zircon-type BiVO4, substitutional gadolinium on the bismuth site (Gd_Bi), 1 in 6
functional: HSE
calculated largest Eg near the Fermi energy: 3.680 eV
calculated electronic gap between occupied and empty levels: 3.680 eV
net magnetic moment of the simulation cell (spin only): 7 μB
largest single-site spin moment (m_max): 6.845 μB

Pt4S4Se3Te (Pm), neutral antisite sulfur on the platinum sublattice (SPt) (site 2 of 4), 24-atom cell
functional: vdW-DF2
electronic density of states near the Fermi level (within about 0.4 eV): 0.208 states/eV per atom

Mg2GeSiN4(110) (Pmn2_1), 8.4 Å film
functional: HSE
calculated energy band gap: 2.99 eV

BaIn6Ga2 (P4/mmm)
functional: r²SCAN
remark: doubtful
electronic density of states near the Fermi level (within about 0.4 eV): 0.429 states/eV per atom

La2NiZnO6 (C2/m), neutral lanthanum vacancy (VLa), 40-atom cell
functional: MS-PBEl
remark: doubtful
net magnetic moment of the simulation cell (spin only): 3.001 μB

Ta2WGe3Si3 (C2), (001) surface, 6.6 Å film
functional: HSE
electronic density of states near the Fermi level (within about 0.2 eV): 0.486 states/eV per atom

Nb6VPt (I4/mmm)
functional: HSE
remark: doubtful: it includes the strain energy of another functional's geometry
formation energy per atom: -0.20 eV/atom

Ni2In3 (P-3m1), Fe substituting for In (11-fold site), 1 in 18
functional: GGA-PBEsol
electronic density of states near the Fermi level (within about 0.4 eV): 0.436 states/eV per atom
electron spin polarization in an energy window around EF: -14.46 %
largest single-site spin moment (m_max): 2.953 μB

Ba2ZnBi2(100) (Cmc2_1), 9.7 Å film
functional: GGA-PBEsol
surface energy per unit area: 0.60 J/m^2

Si3GeS4Se4 (P1)
functional: HSE12
calculated energy band gap: 3.61 eV

Ruddlesden–Popper Ba3Sn2O7, substitutional chromium on the tin site (CrSn), 1 in 4
functional: DD-r2SCANH
remark: doubtful: the run may have ended in a false, metastable or unconverged electronic or spin state
calculated largest Eg near the Fermi energy: 2.997 eV
calculated electronic gap between occupied and empty levels: 0.000 eV
largest single-site spin moment (m_max): 2.077 μB

ScSe2 (P-1), 2D form, 1 layer
functional: SCAN+rVV10
CBM depth below vacuum: 4.39 eV